With PBE, we obtain for the (101̄0) surface plane of Al1 In5 N6 [P31m, No. 157] (film thickness 15.8 Å) a VBM depth below vacuum of 5.32 eV.